| Crystal | Symmetry | Theory | Remark | Calculated bandgap [eV] |
|---|---|---|---|---|
| Sr3Be2O5 | P21/c | DD-r2SCANH with spin-orbit coupling | - | 7.10 |
| YRb₃Br₆ | #146 | r2SCAN0 | - | 6.74 |
| Cs2Ag2ZrTe4 | P42/mcm | HSE06 | - | 2.10 |
| Ir₃Hf₃B₂As | #174 | r2SCAN | - | 0.00 |
| Fe₂SrSi₂O₈ | #1 | r2SCAN+U | - | 2.98 |
| KEuMn2O6 | P4/mmm | HSE06 | - | 1.60 |
| Sn₂PdDy | #63 | PBE | 4f levels left out | 0.00 |
| Mg₂BN₂H | #44 | HSE06 | - | 4.86 |
| Ba2TmPaO6 | Fm-3m | HSE06 | 4f levels left out | 5.53 |
| Cd₅Pt₂Gd | #38 | r2SCAN | - | 0.00 |
| Fe₃As₂P₄ | #58 | r2SCAN | - | 0.56 |
| Sr₃K₂Si₈ | #166 | r2SCAN | - | 1.38 |
| Cs4BiSbCl12 | R-3m | HSE06 | - | 1.05 |
| MgNaI₃ | #12 | HSE06 | - | 4.30 |
| Mn₄NI₅ | #157 | r2SCAN+U+rVV10 | - | 2.14 |
| BeNaBP₂ | #119 | DD-r2SCANH | - | 1.06 |